First-principles data

| crystal | symmetry | system | functional | remark | result |
|---|---|---|---|---|---|
| diffusion of the pair of substitutional Co and a vacancy on Ni sites in bulk MnP-type NiSi | - | - | DFT-PBEsol | not checked against measurements | migration barrier 2.67 eV |
| W2C | P-31m | Pd migration by the interstitial mechanism | PBEsol on r²SCAN geometries | not checked against measurements | migration barrier (within the (001) plane) 1.71 eV; migration barrier (in all three dimensions) 3.25 eV; solution energy at the highest saddle (against bulk Pd) 5.87 eV |
| Si adatom on Ni/Si-terminated δ-Ni2Si(101) | - | unreconstructed surface, lowest-energy termination | RPBE | the same calculation in r2SCAN missed its lab check on pure metals' adatoms; a lower path may exist | migration barrier (across [010]) 1.22 eV; activation energy of diffusion, formation plus migration (across [010], stoichiometric crystal at 300 °C) 1.53 eV |
| V₂AlC (vanadium aluminum carbide) | #194 | vacancy-mediated Na diffusion, on the Al sublattice, in a pair with one Al vacancy | DFT-r2SCAN | not checked against measurements; activation energies built on it missed their lab check | migration barrier (within the (001) plane) 0.84 eV; top of the highest hop in which the guest moves (above the lowest guest-vacancy pair) 0.45 eV |
| NbC (niobium carbide) | #225 | Au hopping between interstitial positions | PBEsol on r²SCAN geometries | not checked against measurements; the ideal crystal is unstable in this method | migration barrier (in all three dimensions) 4.16 eV; solution energy at the highest saddle (against bulk Au) 12.53 eV; energy of the true interstitial above the lowest form, where it takes a host atom's site 2.26 eV; migration barrier as a true interstitial, never resting on a host atom's site 1.90 eV |
| monoclinic zirconia | - | vacancy-assisted diffusion of substitutional F on O sites, path: the lowest for long-range travel within one plane, charge +1 | DD-r²SCAN | not checked against measurements | migration barrier 2.70 eV |
| MoN (molybdenum mononitride) | #62 | Li hopping between interstitial positions, cell edges ordered b < c < a | DFT-r2SCAN | not checked against measurements; the perfect host can distort, which makes this less sure | migration barrier (along [010]) 2.69 eV; upper bound on the migration barrier (in all three dimensions) 3.66 eV; solution energy at the highest saddle (against bulk Li) 5.12 eV |
| ZrB₂ (zirconium diboride) | #191 | In hopping between interstitial positions | optB86b-vdW on r²SCAN geometries | not checked against measurements; a lower path may be missing | migration barrier (within the (001) plane) 4.08 eV |
| V₂N (divanadium nitride) | #162 | Mg hopping between interstitial positions | RPBE on r²SCAN geometries | not checked against measurements | migration barrier (in all three dimensions) 0.97 eV; solution energy at the highest saddle (against bulk Mg) 7.55 eV; energy of the true interstitial above the lowest form, where it takes a host atom's site 0.35 eV; migration barrier as a true interstitial, never resting on a host atom's site 0.62 eV |
| Ta₂N (ditantalum nitride) | #162 | vacancy-mediated Ir diffusion, on the Ta sublattice, in a pair with one Ta vacancy | optB86b-vdW on r²SCAN geometries | not checked against measurements; activation energies built on it missed their lab check | migration barrier (within the (001) plane) 3.08 eV; upper bound on the migration barrier (in all three dimensions) 3.12 eV; top of the highest hop in which the guest moves (above the lowest guest-vacancy pair) 1.83 eV |
| Ta₂C (tantalum hemicarbide) | #164 | Zn hopping between interstitial positions | DFT-r2SCAN | not checked against measurements | migration barrier (within the (001) plane) 3.60 eV; upper bound on the migration barrier (in all three dimensions) 4.37 eV; solution energy at the highest saddle (against bulk Zn) 8.46 eV |
| MoC (molybdenum monocarbide) | #187 | Pd hopping between interstitial positions | PBEsol on r²SCAN geometries | not checked against measurements | migration barrier (within the (001) plane) 1.72 eV; migration barrier (in all three dimensions) 3.37 eV; solution energy at the highest saddle (against bulk Pd) 11.03 eV; energy of the true interstitial above the lowest form, where it takes a host atom's site 1.17 eV; migration barrier as a true interstitial, never resting on a host atom's site 2.62 eV |